- GePb2SiC3Sn (#1): PET-OMAD-S (machine-learned potential) compression modulus 96 GPa